According to r²SCAN on r²SCAN+rVV10 geometries, a surface Ir atom (bonded to 9 Ir, and to P of the adsorbate; 0.1 Å above the adsorbate-free surface's top heavy atom) beside reacted PH3 (split into PH2 (on Ir) and H (on Ir)) on bare Ir(111) slab (coverage 0.98 per nm²) (remark: other products may be lower) has a ground-state Bader charge of Ir of -0.14 e and a Q$_{Bader}$ of Ir (final state, incl. core-hole charge) of -0.29 e.